Computed values

| crystal | space group | case | functional | remark | result |
|---|---|---|---|---|---|
| monoclinic HfO2 | P21/c | Cr on Hf's site, charge -1, 3 unpaired electrons | HSE06 (partly with r2SCAN force constants) + T-matrix | not checked against measurements; the defect's scattering is probably a little low; a charged defect's resonance can depend on the cell's size; leaves out scattering by the defect's spin or reorientation; the host's anharmonic force constants fit less well than usual | lowest resonant phonon-scattering frequency, sharp or broad, from the scattering phase shifts 4.5 THz |
| tetragonal (P42/nmc) ZrO2:Nd with Nd at a cation-site fraction of 6.25% and compensating V_O at an O-site fraction of 1.56% | - | epitaxial constraint: polar phase (001), biaxial strain -2%, orientation of lowest energy for this phase, 1 SQS, Zr30Nd2O63 | r2SCAN | not checked against measurements | mean high-frequency relative permittivity 5.02 |
| wurtzite AlN | - | V_Al–Mg_Al pair, charge -1, spin 3/2, about Cs symmetry, nucleus: Al with 4 N at 1.86 to 1.89 Å, 5.01 Å from the atom with the most spin, mean of 2 alike | PBEsol on HSE06 geometries | - | quadrupole coupling constant CQ(²⁷Al) -3.15 MHz; site spin magnetisation (Voronoi-cell integration) 0.002 electrons |
| SiF3-NHSiF3(aq) | - | starting species, no attack yet on the dash-marked bond | ωB97M-V/SMD//B3LYP-D4 | - | WBI(Si–N_leaving) 0.79; IAO partial charge of the central Si 2.12 e; intrinsic atomic orbital (IAO) charge of the departing nitrogen -1.25 e; E_HOMO -11.857 eV; ε_LUMO (orbital may be diffuse) 0.512 eV |
| AlF3 in amorphous form | - | reaction Al* + 3 F* + 2 pyridine(g) → Al vacancy + AlF3(py)2(g) (py = pyridine) at a top Al atom (originally bonded to 5 F), lateral cell area of 1.39 nm² | HSE06-D3(BJ)//r2SCAN+rVV10 | not checked against measurements; one site of one small amorphous model | overall reaction energy per atom removed 1.19 eV |
| an extra Pd atom in amorphous Si3N4 | - | charge 0, mean over cells' lowest sites | PBEsol on r2SCAN geometries | not checked against measurements; a learned potential made the glass; the guest binds to a flaw of the glass in some cells; the glass settled further in some cells | solution energy referenced to bulk Pd 1.05 eV; formation energy with μ_Pd set to the energy of an isolated Pd atom -3.40 eV |
| amorphous Al2O3 on amorphous In3GaZn2O8 | - | Al atom (bonded to 4 O at 1.77 to 1.82 Å; 2.1 Å from the defect's centre; 2.8 Å into the amorphous Al2O3 from the interface) at an O vacancy (charge +2; 3.3 Å into the amorphous Al2O3 from the interface) in a stack | r2SCAN ΔSCF on HSE06 geometries | atoms' shifts narrowly missed their lab check; one small model of the interface; includes a wider rearrangement of the stack; the frozen core made Al's shifts 12% off in test molecules | Al 2p BE shift (reference: mean peak position inside the amorphous Al2O3, defect absent) 0.98 eV |
| splitting of surface-bound HCOOH into surface-bound HCOO and one hydrogen adatom on rhodium (211) precovered with methylcyclopentadienyl at an areal density of 1.7 nm⁻² | - | simulation cell of 1.78 nm² in the surface plane | rev-vdW-DF2 | this method missed its lab check on clean surfaces' barriers; the layer has a lower arrangement that the search missed; any barrier to entering the layer is left out | ETS relative to the gas-phase reactant -0.77 eV |
| HfZrO4 | Pc | Sr on Hf's site next to Y on Hf's site, polar orthorhombic phase, Hf and Zr in alternate (001) planes, charge 0, spin 1/2, about C1 symmetry, nucleus: Y with 8 O at 2.11 to 2.53 Å, part of the defect, 4.35 Å from the atom with the most spin | PBEsol on HSE06 geometries | a lower, rearranged state exists | site spin magnetisation (Voronoi-cell integration) 0.001 electrons |
| Cp2Ru on the clean TaC(100) surface | - | adsorbed without dissociation, 0.78/nm² | vdW-DF2 | partly dissociated, with a bond stretched by over 18% | shortest bond from adsorbate Ru to surface Ta 2.81 Å |
| zinc-blende Si0.5Ge0.5 | No. 216 | point defect Cu_i, ordered alloy, total magnetic moment 0 μB for q = +1 and 1 μB for q = 0 | HSE06 | such values missed their lab check | structural relaxation energy of the q = +1 state from the atomic positions of the q = 0 state 0.01 eV; Huang-Rhys parameter for charge state +1, from the relaxed geometry of charge state 0 0.51; effective harmonic phonon energy of the q = +1 potential energy curve in the +1/0 configuration coordinate diagram 29 meV; structural relaxation energy of the q = 0 state from the atomic positions of the q = +1 state 0.01 eV; Huang-Rhys parameter for charge state 0, from the relaxed geometry of charge state +1 0.49; effective harmonic phonon energy of the q = 0 potential energy curve in the +1/0 configuration coordinate diagram 28 meV |
| the gas-phase abstraction Al(C2H5)3 + CF3 → Al(C2H4)(C2H5)2 + CHF3 | - | - | ωB97X-D3(BJ) | - | entropy change of the reaction at 298 K and 1 bar -10.0 J/(mol K); change in zero-point energy on reaction 2.7 kJ/mol |
| dicobalt hexacarbonyl tert-butylacetylene adsorbed on bare InP(110) | - | adsorbed without dissociation, 0.68/nm² | RPBE-D3//r2SCAN+rVV10 | the same calculation in r2SCAN+rVV10 missed its lab check | E_slab+ads − E_slab − E_ads,free -0.63 eV |
| Si dangling bond (backed by two Si and one O) with added SH near the interface of La-doped HfO2/SiO2 on Si(001) | - | depth 0.4 Å in the Si, lower (001) face against SiO2, interface 4 | HSE06 | one site in one model; its depth differs with its charge | net spin magnetic moment in charge state 0 0.00 μB |
| an extra Ga atom in amorphous Y2O3 | - | charge +1, Fermi level at mid-gap, mean over cells' lowest sites | r2SCAN+rVV10 on r2SCAN geometries | not checked against measurements; a learned potential made the glass; the glass settled further in some cells | solution energy referenced to bulk Ga -0.08 eV; formation energy with μ_Ga set to the energy of an isolated Ga atom -3.11 eV |
| gaseous CoCp(CO)(SMe2) | - | name: carbonyl(cyclopentadienyl)(dimethyl sulfide)cobalt | G0W0@ωB97X-D3(BJ)//ωB97X-D3(BJ) | not checked against measurements; a ground state's spin is unsure | BE of occupied level 7 (levels counted from the highest, degeneracies grouped) 10.0 eV; BE of occupied level 8 (levels counted from the highest, degeneracies grouped) 12.0 eV; BE of occupied level 9 (levels counted from the highest, degeneracies grouped) 12.9 eV; BE of occupied level 10 (levels counted from the highest, degeneracies grouped) 13.2 eV; BE of occupied level 11 (levels counted from the highest, degeneracies grouped) 13.4 eV; BE of occupied level 12 (levels counted from the highest, degeneracies grouped) 13.7 eV |
| reactant complex of the gas-phase reaction MoH2Cp2 + Si(NH2)(OSiH3)3 → MoH(NH2)Cp2 + SiH(OSiH3)3 | - | singlet; second reactant: a molecular model of an amino group on oxide; surface modeled: silicon oxynitride | ωB97X-D3(BJ) | - | entropy difference ΔS vs. free reactants (298 K, 1 bar) -190.7 J/(mol K); Hirshfeld charge of the first reactant fragment 0.09 e |
| a-InGaO (In:Ga = 1:2) | - | Ga atom (bonded to 4 O and 1 H; to 4 O without the defect; 1.84 Å from the defect) at an O vacancy holding two H (charge 0; as two H on metals; the missing O was bonded to 3 Ga; nearest metals Ga at 1.9 Å, Ga at 2.3 Å, Ga at 2.7 Å, Ga at 3.0 Å and Ga at 3.3 Å) | LAK on r2SCAN geometries | such values missed their lab check; a learned potential made the glass; includes a lasting rearrangement of the glass | NQCC C_Q for Ga-71 21.5 MHz |
| a-In–Ga–Zn–O with cation ratio In:Ga:Zn = 10:1:1 | - | In atom (neighbours O at 2.06, 2.09, 2.13, 2.16 and 2.23 Å; nearest metal In at 3.20 Å; 2.72 Å from the defect) at interstitial H (charge +1; as a hydroxyl; nearest metals In at 2.7 Å, In at 2.7 Å, In at 2.7 Å, In at 3.2 Å and In at 3.2 Å) | LAK ΔSCF on r2SCAN geometries | not checked against measurements; a learned potential made the glass; the structure isn't a minimum in HSE06; without the cell's charged background, about 0.2 eV higher per unit of positive charge | ΔBE(In 3d) relative to the In mean in the defect-free film 0.34 eV |
| the fourth transition state in the aqueous cleavage of the Si-N bond of Si(CH3)2(NH2)-NHSiH3 (a cluster model of SiCN) by H2F3⁻ | - | 3 further explicit waters, etchant at 1 mol/L, associative path; at this point: Si-N breaks | ωB97M-V/SMD//B3LYP-D4 | - | WBI(Si–N_leaving) 0.19; IAO partial charge of the central Si 1.69 e; intrinsic atomic orbital (IAO) charge of the departing nitrogen -0.98 e |
| InAlP2 | P-4m2 | As on Al's site | r2SCAN with HSE06 band edges | such peaks were too low in GaN | Eem (radiative e⁻ capture, initial charge +1) 0.99 eV |
| single Ru-for-Al substitution 2.1 Å deep in the Al/Ru-terminated RuAl(110) slab | - | - | rev-vdW-DF2 | magnetic, but relaxed without spin | height h of Ru above the top atoms of the bare surface -1.92 Å; Ru displacement from the ideal lattice site 0.20 Å; nearest Ru–Ru distance for the Ru atom 2.52 Å; shortest d(Ru–Al) 2.85 Å; atoms-in-molecules (AIM) charge of ruthenium -0.08 e; maximum host-atom displacement 0.13 Å |
| bare Au(111) | - | ordered monolayer of the sulfonic acid C12H26O3S (R-SO3H → RSO3* + ½ H2, R = dodecyl), 4.58 molecules per nm², 1 per cell | optB88-vdW on rev-vdW-DF2 geometries | not checked against measurements; noisy by about 0.05 eV; without the herringbone reconstruction | WF of the uncoated surface 5.46 eV |
| reaction [Pb(C6H5N3)(H2O)4]²⁺ + H2O = [Pb(C6H4N3)(H2O)5]⁺ + H⁺ in water | - | ligand, in any protonation state: benzotriazole | LC-ωPBE-D3(BJ)/SMD//B3LYP-D4 with no outer waters and a literature proton hydration energy | the same calculation in ωB97M-V/SMD missed its lab check; the method's mean absolute error on like measurements is 4.1 log units | −log Ka at 25 °C 8.7 |